Computed values

According to GGA-PBEsol, LiSmPd2P2 (space group P-3m1) (on the lattice of LiSmCu2P2) has a mean distance to the nearest neighbour of 2.465 Å and a mean distance from the Pd site to its 7 nearest neighbours of 2.447 Å.
At the r²SCAN level, SnGeSe2 (space group R-3m) (+3% uniaxial strain along [11-20], other dimensions held) shows a mean distance to the nearest neighbour of 2.893 Å, a shortest distance from Sn to its first shell of neighbours of 2.976 Å and a longest distance from Sn to its first shell of neighbours of 3.022 Å.
According to GGA-PBEsol, Fe6Co2Pt3Ni (space group No. 38) (+2.25% biaxial strain in the (100) plane, other dimensions held) has a mean distance to the nearest neighbour of 2.530 Å, a shortest distance from Fe to its first shell of neighbours of 2.448 Å and a longest distance from Fe to its first shell of neighbours of 2.919 Å.
At the HSE06+D3 level, SnS2 (space group No. 14) (-3% biaxial strain in the (100) plane, other dimensions held) shows a mean distance to the nearest neighbour of 2.389 Å, a shortest distance from Sn to its first shell of neighbours of 2.380 Å and a longest distance from Sn to its first shell of neighbours of 2.413 Å.
At the r²SCAN level, TaW3Ir2 (space group No. 65) (on the lattice of TaW3Cu2) shows a mean distance to the nearest neighbour of 2.656 Å and a mean distance from the Ir site to its 14 nearest neighbours of 2.848 Å.
According to r²SCAN, MoPtGa (space group Cmmm) (on the lattice of MoPtAl) has a mean distance to the nearest neighbour of 2.598 Å and a mean distance from the Ga site to its 12 nearest neighbours of 2.788 Å.
At the HSE06 level, CuInSnTeSe3 (space group No. 1) (+2.4% uniaxial strain along [010], other dimensions held) shows a mean distance to the nearest neighbour of 2.541 Å, a shortest distance from Cu to its first shell of neighbours of 2.486 Å and a longest distance from Cu to its first shell of neighbours of 2.631 Å.
At the GGA-PBEsol level, VNi7 (space group No. 187) (on the lattice of HfNi7) shows a mean distance to the nearest neighbour of 2.517 Å and a mean distance from the V site to its 12 nearest neighbours of 2.532 Å.
According to r²SCAN, BaV5O8 (space group No. 83) (on the lattice of BaNb5O8) has a mean distance to the nearest neighbour of 1.966 Å and a mean distance from the V site to its first shell of neighbours of 2.058 Å.
According to r²SCAN, ZnCuAg3 (space group No. 8) (on the lattice of ZnAuAg3) has a mean distance to the nearest neighbour of 2.746 Å and a mean distance from the Cu site to its 12 nearest neighbours of 2.851 Å.
According to r²SCAN, TaHfW4 (space group No. 12) (on the lattice of TaNbW4) has a mean distance to the nearest neighbour of 2.733 Å and a mean distance from the Hf site to its 8 nearest neighbours of 2.834 Å.
At the GGA-PBEsol level, CeSeF (space group No. 194) (on the lattice of CeSF) shows a mean distance to the nearest neighbour of 2.561 Å and a mean distance from the Se site to its 12 nearest neighbours of 3.006 Å.
At the HSE06+D3 level, C10H4Cl2N4Se4 (space group No. 14) (on the lattice of C10H4Cl2N4S4) shows a mean distance to the nearest neighbour of 1.353 Å and a mean distance from the Se site to its first shell of neighbours of 1.867 Å.
According to GGA-PBEsol, Mn3Sn2 (space group No. 62) (+1.8% shear strain between [100] and [010]) has a mean distance to the nearest neighbour of 2.560 Å, a shortest distance from Sn to its first shell of neighbours of 2.579 Å and a longest distance from Sn to its first shell of neighbours of 3.161 Å.
According to rVV10, Sn2PbS3 (space group No. 139) (on the lattice of Sn2HgS3) has a mean distance to the nearest neighbour of 2.871 Å and a mean distance from the Pb site to its 6 nearest neighbours of 2.916 Å.
At the GGA-PBEsol level, Ta2MnSe4 (space group No. 12) (spins 120° spiral) shows a mean distance to the nearest neighbour of 2.579 Å.
According to HSE06, CaAgTeF (space group No. 129) (+1% uniaxial strain along [001], other dimensions held) has a mean distance to the nearest neighbour of 2.663 Å, a shortest distance from Ca to its first shell of neighbours of 2.421 Å and a longest distance from Ca to its first shell of neighbours of 2.421 Å.
At the GGA-PBEsol level, RbFeF6 (space group No. 166) (spins 120° spiral) shows a mean distance to the nearest neighbour of 1.911 Å.
At the HSE06 level, Lu2S2Te (space group Immm) (on the lattice of Y2S2Te) shows a mean distance to the nearest neighbour of 2.774 Å and a mean distance from the Lu site to its 6 nearest neighbours of 2.833 Å.
At the GGA-PBEsol level, MnPd5As (space group No. 123) (-3% biaxial strain in the (001) plane, other dimensions held) (remark: not the ground state) shows a mean distance to the nearest neighbour of 2.509 Å, a shortest distance from Pd to its first shell of neighbours of 2.433 Å and a longest distance from Pd to its first shell of neighbours of 3.022 Å.
According to GGA-PBEsol, Fe5PtPdNi (space group No. 38) (+1% biaxial strain in the (001) plane, other dimensions held) has a mean distance to the nearest neighbour of 2.573 Å, a shortest distance from Pt to its first shell of neighbours of 2.567 Å and a longest distance from Pt to its first shell of neighbours of 2.629 Å.
At the r²SCAN level, L10 VRh (+2% uniaxial strain along [100], other dimensions held) shows a mean distance to the nearest neighbour of 2.656 Å, a shortest distance from V to its first shell of neighbours of 2.656 Å and a longest distance from V to its first shell of neighbours of 2.774 Å.
At the r²SCAN level, La2Sc2HfZrPt4 (space group No. 21) (+4.5% shear strain between [100] and [001]) shows a mean distance to the nearest neighbour of 2.820 Å, a shortest distance from Pt to its first shell of neighbours of 2.649 Å and a longest distance from Pt to its first shell of neighbours of 2.739 Å.
According to GGA-PBEsol, Pt3Cu4 (space group No. 160) (on the lattice of Ni3Cu4) has a mean distance to the nearest neighbour of 2.415 Å and a mean distance from the Pt site to its 12 nearest neighbours of 2.535 Å.
At the r²SCAN level, BaPbAs (space group P21/m) (on the lattice of BaSbAs) shows a mean distance to the nearest neighbour of 3.036 Å and a mean distance from the Pb site to its 2 nearest neighbours of 3.183 Å.
At the r²SCAN level, Sr2GeO2S2 (space group No. 12) (on the lattice of Sr2SnO2S2) shows a mean distance to the nearest neighbour of 2.233 Å and a mean distance from the Ge site to its 2 nearest neighbours of 1.812 Å.
According to r²SCAN, CsSbF4 (space group No. 5) (on the lattice of CsAsF4) has a mean distance to the nearest neighbour of 2.151 Å and a mean distance from the Sb site to its 4 nearest neighbours of 2.000 Å.
According to r²SCAN, V4ZnAlC2 (space group No. 187) (+3% uniaxial strain along [1-100], other dimensions held) has a mean distance to the nearest neighbour of 2.192 Å, a shortest distance from Al to its first shell of neighbours of 2.759 Å and a longest distance from Al to its first shell of neighbours of 2.962 Å.
At the r²SCAN level, Mg2NbO3 (space group No. 164) (on the lattice of Mg2VO3) shows a mean distance to the nearest neighbour of 2.044 Å and a mean distance from the Nb site to its 6 nearest neighbours of 2.245 Å.
At the HSE06 level, NaCaLaBr6 (space group P3) (on the lattice of NaSrLaBr6) shows a mean distance to the nearest neighbour of 3.107 Å and a mean distance from the Ca site to its 9 nearest neighbours of 3.192 Å.
According to r²SCAN, Ti8Ir3Ag (space group No. 123) (on the lattice of Ti8Co3Ag) has a mean distance to the nearest neighbour of 2.681 Å and a mean distance from the Ir site to its 8 nearest neighbours of 2.649 Å.
At the HSE06 level, B20 RuSi (+2.4% uniaxial strain along [110], other dimensions held) shows a mean distance to the nearest neighbour of 2.373 Å, a shortest distance from Si to its first shell of neighbours of 2.360 Å and a longest distance from Si to its first shell of neighbours of 2.986 Å.